Calculated properties

1. FeCo (Pnma), keeping the TiCo lattice: DFT-HSE06 theoretical band gap 0.00 eV [lab value: unstrained FeCo (phase not stated): band gap = 0 eV (metallic, no gap)]